DFT results

CsLuO2 in P6_3/mmc, #194 / PBEsol0 / calculated direct gap Eg,dir: 5.070 eV
Ti2NbPd in Fm-3m, #225 / r2SCAN+SOC / formation energy per atom: -0.3 eV atom⁻¹
Si2CN4 in Aea2, #41, +1.2% uniaxial deformation along [100] / HSE06 / calculated direct gap Eg,dir: 5.884 eV / elastic strain energy: 0.898 meV atom⁻¹ / uniaxial tensile stress (negative in compression): 1.814 GPa
Cd2PbZnSe4 in I-42m, #121 / PET-OMAD-S+D3(BJ) (machine-learned potential) / volume per atom: 28 Å³ per atom
BeZn2Te3 in P3m1, #156 / HSE06 / lattice parameter a: 4.225 Å / unit-cell edge length c: 10.39 Å / density: 5.404 g/cc / mean nearest-neighbor separation: 2.547 Å / minimum first-shell distance around Te: 2.433 Å / maximum distance from Te to its first-shell neighbors: 2.652 Å
Cd2SeTe in R3m / LDA / volume per atom: 30 Å³ per atom
Ca2VO3 in Immm, -0.8% uniaxial strain along [010] / r2SCAN+D3(BJ) / largest local spin magnetic moment μ_spin: 2.318 Bohr magnetons / elastic strain energy: 0.711 meV atom⁻¹ / uniaxial tensile stress (negative in compression): -2.395 GPa
BaHfSb2 in R-3m, #166 / revTPSS / average DOS within approximately ±0.2 eV of the Fermi level: 0.233 states/eV per atom / mean carrier speed at the Fermi energy: 6.163 10⁵ m/s
Cs2SrH4 in I4/mmm, #139 / r2SCAN / formation energy per atom: -0.4 eV atom⁻¹
CdHgS2 in R3m, #160, at 3 GPa / Stillinger-Weber (force field) / wavenumber of the lowest-lying optical phonon at the Brillouin zone centre (negative if imaginary): 45.00 cm^-1
Al4CN2O in I-42m, #121 / B1WC / calculated direct gap Eg,dir: 3.587 eV
MgHgO2 in R-3m, #166 / SG4 / elastic constant C13: 56.87 GPa / elastic constant C33: 412.6 GPa / elastic constant C44: 1.84 GPa / Hill-averaged Poisson ratio: 0.387
Pd2AuGaSn in P3m1, #156 / r2SCAN / formation energy per atom: -0.3 eV atom⁻¹
La2Hf2O5Se2 in I4/mmm, #139 / LDA / volume per atom: 18 Å³ per atom
manganese aluminum in Pm-3m, #221, +1% biaxial strain parallel to (111) / r2SCAN / volume per atom: 14 Å³ per atom
BeCuAgSnTe4 in I-4, #82 / HSE06 / max. Γ phonon freq. (computed cell): 455.8 cm^-1 / ΔE_mix vs. I-42m BeCu2SnTe4 and I-42m BeAg2SnTe4: 4.412 meV atom⁻¹
Sc6Sn2C in P-3m1, on the lattice of Sc6Sn2O / PBEsol / average DOS within approximately ±0.2 eV of the Fermi level: 1.206 states/eV per atom
Hf5BN4 in I4/m, #87, at 6 GPa / r2SCAN / average DOS within approximately ±0.2 eV of the Fermi level: 0.238 states/eV per atom
AgZnSbO4 in I-4, #82 / MACE-MPA-0 (machine-learned potential) / bulk modulus B0: 44 GPa
In2Te2BrI in Cm, #8 / HSE06+D3 (remark: without LO-TO splitting) / highest Γ-point phonon frequency: 240 cm^-1
Ti2Co in I4/mmm, at 2 GPa / HISS / calculated band gap: 0.0 eV; vs experiment: Ti2Co (Fd-3m) at ambient pressure: band gap = 0 eV (a metal, no gap)
TaNiSi in F-43m / WC / volume per atom: 15 Å³ per atom
cadmium telluride in Pmmn, #59 / DD-RSH-CAM / calculated band gap: 1.8 eV; vs experiment: CdTe (zinc blende, F-43m): band gap = 1.5 eV
Sc3OsRuAu in I4/mmm, #139 / HSE06 / average DOS within approximately ±0.4 eV of the Fermi level: 0.317 states/eV per atom / G_VRH: 76.05 GPa / isotropic Young's modulus in the Voigt–Reuss–Hill (VRH) scheme: 194.3 GPa / max. Γ phonon freq. (computed cell): 329.6 cm^-1 / ΔE_mix vs. P4/mmm Sc3Ru2Au and P4/mmm Sc3Os2Au: -2.010 meV atom⁻¹ / Hill-averaged Poisson ratio: 0.277